Compound & System & Method & Remark & low-frequency dielectric constant for E ⊥ c, clamped cell & c-axis static dielectric constant, strain-clamped \\
\hline
wurtzite GaN alloyed with Ca and Hf at 25% and 25% of the cation sites, respectively & relaxed lattice parameters and positions (zero stress), one Ga24Ca12Hf12N48 SQS, no configurational averaging & r2SCAN meta-GGA & not checked against measurements & 11.15 & 13.68 \\
wurtzite GaN alloyed with Ca and Ta at 8.33% and 4.17% of the cation sites, respectively & relaxed lattice parameters and positions (zero stress), one Ga42Ca4Ta2N48 SQS, no configurational averaging & r2SCAN meta-GGA & not checked against measurements & 10.29 & 11.45 \\
wurtzite-type ZnO with cadmium substituted on 25% of the cation sites & (0001) film, ε_xx = ε_yy = +1%, single SQS cell (Zn36Cd12O48) & r2SCAN meta-GGA & not checked against measurements & 9.89 & 10.94 \\
zirconium-doped wurtzite Al0.75Sc0.25N (6.25% of the cation sites) with 2.08% compensating cation vacancies & (0001) film, ε_xx = ε_yy = -3%, single SQS cell (Al32Sc12Zr3N48) & DFT (PBEsol) & not checked against measurements & 10.04 & 14.03 \\
wurtzite AlN with Li on 16.7% of the cation sites and P on 16.7% of the cation sites & stress-free, one quasi-random Al32Li8P8N48 cell & r2SCAN meta-GGA & - & 10.50 & 11.39 \\
aluminum-doped wurtzite ZnO (8.33% of the cation sites) with 4.17% compensating cation vacancies & relaxed lattice parameters and positions (zero stress), one Zn42Al4O48 SQS, no configurational averaging & HSE06 hybrid DFT & not checked against measurements & 7.99 & 9.17 \\
wurtzite-type GaN with gadolinium substituted on 25% of the cation sites & relaxed lattice parameters and positions (zero stress), one Ga36Gd12N48 SQS, no configurational averaging & HSE06 hybrid DFT & not checked against measurements & 11.00 & 13.43 \\
wurtzite GaN:Zn (12.5% of cation sites) with compensating N vacancies (4.17% of N sites) & relaxed lattice parameters and positions (zero stress), one Ga42Zn6N46 SQS, no configurational averaging & r2SCAN meta-GGA & not checked against measurements & 9.74 & 10.75 \\
wurtzite GaN alloyed with Mg and Ta at 8.33% and 4.17% of the cation sites, respectively & relaxed lattice parameters and positions (zero stress), one Ga42Mg4Ta2N48 SQS, no configurational averaging & r²SCAN+rVV10 & not checked against measurements & 9.80 & 10.94 \\
wurtzite GaN alloyed with Zn and Si at 25% and 25% of the cation sites, respectively & relaxed lattice parameters and positions (zero stress), one Ga24Zn12Si12N48 SQS, no configurational averaging & r²SCAN+rVV10 & not checked against measurements & 10.05 & 10.76 \\
wurtzite GaN alloyed with Zn and Zr at 8.33% and 8.33% of the cation sites, respectively & (0001) film, ε_xx = ε_yy = 0%, single SQS cell (Ga40Zn4Zr4N48) & DFT (PBEsol) & not checked against measurements & 11.05 & 13.79 \\
germanium-doped wurtzite GaN (6.25% of the cation sites) with 2.08% compensating cation vacancies & relaxed lattice parameters and positions (zero stress), one Ga44Ge3N48 SQS, no configurational averaging & DFT (PBEsol) & not checked against measurements & 10.36 & 11.35 \\
wurtzite-type GaN with gadolinium substituted on 33.3% of the cation sites & (0001) film, ε_xx = ε_yy = -2%, single SQS cell (Ga32Gd16N48) & DFT (PBEsol) & not checked against measurements & 12.48 & 14.52 \\
wurtzite GaN alloyed with Mg and Hf at 4.17% and 4.17% of the cation sites, respectively & relaxed lattice parameters and positions (zero stress), one Ga44Mg2Hf2N48 SQS, no configurational averaging & r2SCAN meta-GGA & not checked against measurements & 9.73 & 10.99 \\
wurtzite AlN carrying Zn on the cation sublattice at 2.08% site occupancy and O on the anion sublattice at 2.08% site occupancy & relaxed lattice parameters and positions (zero stress), one Al47ZnN47O SQS, no configurational averaging & DFT (PBEsol) & - & 8.30 & 9.82 \\
wurtzite GaN with Zn on 8.33% of the cation sites and Si on 8.33% of the cation sites & (0001) film at +2% biaxial strain, one quasi-random Ga40Zn4Si4N48 cell & r²SCAN+rVV10 & not checked against measurements & 10.53 & 11.13 \\
wurtzite AlN alloyed with Mg and Ta at 16.7% and 8.33% of the cation sites, respectively & (0001) film, ε_xx = ε_yy = -1%, single SQS cell (Al36Mg8Ta4N48) & DFT (PBEsol) & not checked against measurements & 8.93 & 10.79 \\
wurtzite AlN with C on 4.17% of the anion sites and O on 4.17% of the anion sites & stress-free, Al48C2N44O2 cell & HSE06 hybrid DFT & - & 7.94 & 9.61 \\
wurtzite-type AlN with lanthanum substituted on 16.7% of the cation sites & (0001) film, ε_xx = ε_yy = -3%, single SQS cell (Al40La8N48) & r2SCAN meta-GGA & not checked against measurements & 10.88 & 13.09 \\
wurtzite GaN with Zn on 8.33% of the cation sites and Ti on 8.33% of the cation sites & (0001) film at +2% biaxial strain, one quasi-random Ga40Zn4Ti4N48 cell & DFT (PBEsol) & not checked against measurements & 11.80 & 13.73 \\
wurtzite AlN with Mg on 25% of the cation sites and Zr on 25% of the cation sites & stress-free, one quasi-random Al24Mg12Zr12N48 cell & r²SCAN+rVV10 & - & 10.08 & 15.92 \\
wurtzite ZnO with Ca on 8.33% of the cation sites & (0001) film at +3% biaxial strain, one quasi-random Zn44Ca4O48 cell & r2SCAN meta-GGA & not checked against measurements & 9.37 & 10.92 \\
wurtzite-type Al0.67Sc0.33N with lanthanum substituted on 8.33% of the cation sites & relaxed lattice parameters and positions (zero stress), one Al28Sc16La4N48 SQS, no configurational averaging & r²SCAN+rVV10 & - & 11.27 & 15.11 \\
wurtzite AlN with Lu on 8.33% of the cation sites & (0001) film at -1% biaxial strain, one quasi-random Al44Lu4N48 cell & DFT-LDA & not checked against measurements & 8.37 & 10.04 \\